Calculations on CaCdPH (P6_3mc) (+2% biaxial strain in the (0001) plane) with HSE06 yield a calculated band-gap energy of 1.96 eV.